Calculated properties

Compound & System & Theory & Remark & Result \\
\hline
adsorbate-free Mo(110) & W atom (in F4W; bonded to 4 F, and to Mo of the surface) of the adsorbed product of the step WF5* → WF4* + F* (earlier: WF6 dissociates at its bond to F), surface coverage 0.89 nm⁻² & r²SCAN+rVV10 & the product may have lower forms & shortest W–F bond length 1.85 Å; length of the longest tungsten–fluorine bond 1.99 Å; W–Mo(surf) bond length 2.49 Å; vertical offset Δz from the highest non-H atom of the pre-adsorption surface 2.1 Å \\
C2H6 adsorbed on hydroxylated α-Al2O3(0001), with 15.3 bridging OH per nm² & coverage 0.73 per nm², intact & r²SCAN+rVV10 & not checked against measurements & Ead (negative values indicate attraction to the surface) -0.27 eV \\